{"formula": "O_1 on Cu(111)", "xc": "transition-state theory on PBEsol with r2SCAN+rVV10's prefactor", "remark": "the same calculation in r2SCAN+rVV10 missed its lab check on barriers", "rate per path of hopping in the easiest direction (25 °C) [s⁻¹]": 1.6e+06, "rate per path of hopping in the easiest direction (100 °C) [s⁻¹]": 3.7e+07, "rate per path of hopping in the easiest direction (250 °C) [s⁻¹]": 1.3e+09, "rate per path of hopping in the easiest direction (400 °C) [s⁻¹]": 9.2e+09}
{"formula": "substitutional Mn at a lattice site 0.7 Å below the stepped Ir(211) surface", "xc": "RPBE on rescaled rev-vdW-DF2 geometries", "remark": "the same calculation in rev-vdW-DF2 missed its lab check on pure metals", "substitution energy (Mn taken from a free Mn atom, Ir returned to solid Ir) [eV]": -4.04, "segregation energy (from the like site 4.6 Å deep, negative if this site is favored) [eV]": -0.18}
{"formula": "loss of one O atom from adsorbed HCHO to the surface, forming CH₂* and O*, on Si-terminated Mo₃Si(110)", "xc": "r2SCAN+rVV10//rev-vdW-DF2", "remark": "not checked against measurements", "reaction energy (each species adsorbed separately) [eV]": -0.85}
{"formula": "H-doped (112̄1)[11̄00] symmetric tilt grain boundary in hcp Ru", "case": "interstitial, 2.39 solute atoms/nm²", "xc": "r2SCAN", "remark": "the solute's site lies off the boundary plane", "shortest H-Ru distance [Å]": 1.87, "Bader charge of the H solute [e]": -0.23, "expansion normal to the boundary, relative to the clean one [Å]": 0.03}
{"formula": "planar-constrained layered hexagonal phase of AlN with 8.33% of the cations replaced by Be and 8.33% of the anions by O", "case": "unstressed, disorder represented by a single Al₄₄Be₄N₄₄O₄ quasirandom cell", "xc": "LDA", "remark": "not checked against measurements", "lattice constant a [Å]": 3.248, "lattice constant c [Å]": 4.098}
{"formula": "gas-phase dissociation SnCl2(SMe2)⁺ → SnCl2 + Me2S⁺", "xc": "ωB97M-V//ωB97X-D3(BJ)", "remark": "not checked against measurements", "dissociation energy at 0 K [eV]": 0.93}
{"formula": "HfO₂(1̄11) (monoclinic, fluorinated surface, 18.3 F/nm²)", "case": "ligand transfer F* + BCl3 → Cl* + BFCl2, which hands Cl to a top Hf atom (originally bonded to 5 F and 3 O; already with 1 Cl in place of as many F), surface area of 1.31 nm² per cell", "xc": "r2SCAN+rVV10", "remark": "the starting surface has a lower form; the surface is metastable, as it has a lower form", "Cl-Hf distance at the transition state (a bond that the reaction forms) [Å]": 2.46, "B-F distance at the transition state (a bond that the reaction forms) [Å]": 1.44, "B-Cl distance at the transition state (a bond that the reaction breaks) [Å]": 2.21, "lower bound on the transition state's imaginary frequency [cm-1]": 76}
{"formula": "amorphous In-Zn oxide (In:Zn = 2:1)", "case": "O atom (bonded to 3 In and 1 Zn; 3.86 Å from the defect) at an O vacancy holding one H (charge -1; as H on metal; the missing O was bonded to 3 In and 1 Zn; nearest metals Zn at 1.8 Å, In at 1.8 Å, In at 2.2 Å, Zn at 2.9 Å and In at 3.2 Å)", "xc": "r2SCAN", "remark": "not checked against measurements; a learned potential made the glass; it may ionize in a larger cell; metals trap two of the electrons, and in HSE06 such forms are almost never as stable as charge +1; without the cell's charged background, about 0.2 eV higher per unit of positive charge; with the core hole its sign may differ", "initial-state O 1s binding-energy shift (relative to its element's mean in the defect-free film) [eV]": 0.43, "initial-state O 1s binding-energy shift (relative to the same atom without the defect) [eV]": 0.09}
{"formula": "non-crystalline In-Ga oxide of metal composition In:Ga = 1:1", "case": "Ga atom (neighbours O at 1.89, 1.93, 1.95, 2.07 and 2.31 Å; H at 1.70 Å; nearest metal In at 3.21 Å; 1.7 Å from the defect) at interstitial H (charge -1; as H on metal; nearest metals Ga at 1.7 Å, In at 2.0 Å, Ga at 2.7 Å, In at 3.3 Å and In at 3.3 Å)", "xc": "r2SCAN ΔSCF", "remark": "not checked against measurements; a learned potential made the glass; usually not the lowest form at this charge; without the cell's charged background, about 0.2 eV higher per unit of positive charge", "core-level Ga 2p binding-energy shift (relative to its element's mean in the defect-free film) [eV]": -0.38}
{"formula": "beta-MoB", "sg": "Cmcm", "case": "single-crystalline, (011) top surface, in-plane current with I ⟂ [100], specularity parameter p = 0 at all surfaces", "xc": "r2SCAN + a Boltzmann size-effect model", "remark": "not checked against measurements; its bulk resistivity comes from a calculation that missed its lab check", "square-wire resistivity at 295 K (5 nm wide) [μΩ cm]": 25.8, "square-wire resistivity at 295 K (10 nm wide) [μΩ cm]": 18.9, "square-wire resistivity at 295 K (20 nm wide) [μΩ cm]": 15.4}
{"formula": "(010) YF₃ surface", "case": "reaction Y* + F* + Si(CH3)3(OCH3)(g) → Y(OCH3)* + SiF(CH3)3(g) at a top Y atom (originally bonded to 8 F), surface area of 1.66 nm² per cell", "xc": "ωB97M-V//r2SCAN+rVV10", "remark": "not checked against measurements", "reaction energy of the ligand's uptake [eV]": -0.02}
{"formula": "CuInP2S6-type monolayer of CuInP2S6 at the transition state of uniform reversal with its dipole like the polar form's", "case": "the polar form is taken with its dipole pointing up, in an applied vertical field D/ε0, positive upward, atoms held fixed", "xc": "PBEsol", "remark": "not checked against measurements", "energy relative to its polar form at 2 V/nm [meV per 10-atom cell]": 230.06}